Calculated properties

## SnBi4Po7 (P-3m1, no. 164), (10-13) face
r2SCAN+rVV10 results
WF: 4.51 eV

## Sm2CoGa8 (P4/mmm, no. 123), (113) face, no spin
r²SCAN results
WF: 3.96 eV

## AlB2-type MgB2 (P6/mmm), (10-12) surface
r²SCAN results
WF: 3.52 eV

## A15 Mo3Ir, (110) face
r²SCAN results
WF: 4.30 eV

## CaAu (Cmcm), (111) surface
r²SCAN results
WF: 3.06 eV

## SrAu3Ga4 (P4/mmm, no. 123), (113) face
r²SCAN results
WF: 3.73 eV

## Tm2Ni3In5 (Cmc2_1, no. 36), (100) face, no spin
r²SCAN results
WF: 4.18 eV

## NaCl-type indium(III) phosphide, (210) face
r²SCAN results
WF: 4.66 eV
experimental value: InP (zincblende, F-43m): work function = 4.65 eV

## Lu6Ni2Sn (Immm), (110) surface, no spin
PBEsol results
WF: 3.85 eV

## MnCo2Ga3 (P4/mmm), (110) surface
r²SCAN results
WF: 4.69 eV

## Fe4Ni (Fmmm, no. 69), (117) face
r²SCAN results
WF: 4.65 eV

## Fe2MoAl (Fm-3m, no. 225), (331) face
r²SCAN results
WF: 4.43 eV